Simulation summary

When wurtzite beryllium oxide is calculated with DSH, the calculated E_g is 11.5 eV. In experiments on it, the band gap is 10.5 eV (300 K, average over anisotropy). When rhombohedral Ta4Co7Ag in R-3m, rhombohedral (uniaxially strained by -3% along [1-100], zero transverse strain) is calculated with HSEsol, the magnetic moment is 1.3 μ_B/atom. When monoclinic Lu2Bi4O9 in C2/m, monoclinic is calculated with HSE12s, the calculated minimum vertical band gap is 1.955 eV. We ran rev-vdW-DF2 on cubic WIr3 in Pm-3m, cubic and found that its calculated E_g is 0.0 eV.